First-principles data

tetragonal technetium dioxide (space group P4₂/mnm, #136)
functional: DFT (PBEsol)
a-axis lattice constant: 4.785 Å
c-axis length: 2.717 Å
ρ_calc: 6.935 g cm⁻³
average nearest-neighbour interatomic distance: 1.921 Å
experiment: TcO2 (P21/c): density = 6.9 g/cm³

Bi₂SeTe₂, freestanding sheet
functional: DFT (PBEsol)
a-axis lattice constant: 4.263 Å
average nearest-neighbour interatomic distance: 3.037 Å
thickness t measured between outermost atomic centres: 7.207 Å
minimum distance from Te to its nearest neighbors: 3.028 Å
maximum distance from Te to its first-shell neighbors: 3.028 Å